DFT results

amorphous SiO2 with 4.1 OH per nm², band of the Si-O stretch of O bonded to Hf and Si (mixed with the Si-O stretch of OH bonded to Si; the higher in wavenumber of 2 such; one mode per cell) at the reacting site after the step O-H* + O-Hf(C5H5)(NMe2)2* → (O)2Hf(C5H5)(NMe2)* + HNMe2 (earlier: HfCp(NMe2)3 binds at O-H and loses NMe2 as HNMe2), 1.5 nm² cell | GGA-PBEsol (remark: one small patch, and a learned potential made the glass; the product may have lower forms) | mean length of the stretching bonds: 1.629 Å
a-Si3N4 surface (4.3 NH2 nm⁻², 4.3 NH nm⁻²), band of the antisymmetric Si-N stretch of N bonded to Hf and three Si (the lower in wavenumber of 2 such; one mode per cell) at the reacting site after the step N-H* + HfCl4 → N-HfCl3* + HCl, 1.2 nm² supercell | GGA-PBEsol (remark: one small patch, and a learned potential made the glass; the product may have lower forms) | mean length of the stretching bonds: 1.792 Å